First-principles data

[SevenNet-0 (machine-learned potential)] FeCo4Ni2 intermetallic [R3m, no. 160], ε_biax = -1.5% in the (0001) plane: strain energy per atom = 6.510 meV per atom, mean in-plane stress (negative in compression) = -7.325 GPa
[HSE06] Ge2H12B2N2 [P21/c, no. 14] (remark: doubtful): harmonic average of the effective mass of holes over crystal directions = 1.998 m_0
[r2SCAN] β-Nb2C [P-31m]: atomic volume = 14.0 Å³/atom
[PBEsol] IrRhZnGa [F-43m]: heat of formation = -0.49 eV/atom
[PET-OMat-S (machine-learned potential)] Fe8Cd intermetallic [I4/mmm, no. 139]: lowest zone-centre optic mode frequency (negative when imaginary) = 82.12 cm^-1
[HSE06] SnS2 (tin disulfide) [Fd-3m, no. 227], under 2 GPa: calculated minimum direct energy gap = 2.246 eV, harmonic average of the effective mass of holes over crystal directions = 0.752 m_0; vs observed: SnS2 (CdI2 type (C6), P-3m1) at ambient pressure: smallest direct gap = 2.88 eV (direct transition, optical absorption)
[vdW-DF2] Cu2HgSnS3Se [Cm, no. 8]: calculated E_gap = 0.00 eV
[r2SCAN] NbRu4Al3 [P4/mmm]: B_0 = 233 GPa
[PBEsol] MoReS2Te2 [Imm2], +0.8% biaxial strain in the (001) plane: atomic volume = 21.5 Å³/atom
[r2SCAN+D3(BJ)] C7H5Sb [Pc, no. 7]: crystallographic density D_x = 2.066 g/cm³, mean nearest-neighbour distance = 1.188 Å, unit cell dimension a = 3.986 Å, b = 5.761 Å, c = 15.16 Å, conventional unit-cell parameter β = 103.1 degrees
[r2SCAN] Li3BiO4 (lithium bismuth oxide) [I4/mmm, no. 139]: calculated E_gap = 1.44 eV
[MS0] Fe2Si8As3P5 [P1], P1 order with 53% unlike pairs: calculated E_gap = 1.52 eV